orthorhombic W$_2$Mo$_4$RuRh [Pmmm]
functional: optPBE-vdW
density of states within about 0.2 eV of the Fermi level: 1.198 states/eV per atom